At the r2SCAN+rVV10 level, Na4Y3NpTe8 in R-3m shows a magnetic moment of 0.00 μB/atom.
At the r2SCAN meta-GGA level, Sc2Te in I4/mmm shows a states at Fermi level with spin-orbit coupling of 0.54 per eV per atom.
According to r2SCAN meta-GGA, LaCu2P2 in P-3m1 has a quadrupole coupling size (Cu) of 6.42 MHz, a highest NQR line (Cu) of 3.21 MHz, a field gradient Vzz (P) of -1.22 ×10²¹ V/m² and a field gradient's asymmetry (P) of 0.00.
According to HSE06 hybrid DFT, C12H16Cl2N4Ni in P2_1/c has a calculated least direct gap of 4.40 eV.